First-principles data

Task: estimate the PBEsol result for LaRuSn (P4/nmm).
Answer: C33 110.4 GPa, C44 10.23 GPa, directionally averaged bare plasma frequency 2.792 eV, unscreened plasma energy in the basal plane 2.715 eV, bare c-axis plasma frequency ωp,c 2.940 eV and ⟨ρλ⟩ (orientational average) 16.36 10⁻¹⁶ Ω m²